Simulation summary

SevenNet-0 (machine-learned potential) run on Na3Li2ReO6 in C2 finished: transverse sound velocity vt of the polycrystalline aggregate = 2.784 km/s, θD^el = 411.6 K